Calculated properties

With DFT (r2SCAN), we obtain for vacancy-mediated Fe diffusion in tungsten semicarbide [#162] (on the W sublattice, in a pair with one W vacancy) a Bader atomic charge of iron in the transition-state configuration of 0.53 e, a transition-state iron magnetic moment of 2.55 μB, a transition-state relaxation volume of -6.2 Å³, a shortest Fe–C separation in the transition-state geometry of 2.02 angstrom and a shortest Fe–W separation in the transition-state geometry of 2.55 angstrom.

Calculations on Fe migration by the interstitial mechanism in Ta4N3 [I4/mmm] (vacancy-ordered rock-salt structure) with DFT (r2SCAN) yield an iron Bader net charge in the minimum-energy state of -1.35 e, a μ(Fe) in the lowest-energy state of 0 μB, a ground-state relaxation volume of 11.4 Å³ and a minimum Fe-Ta distance in the ground state of 2.19 angstrom.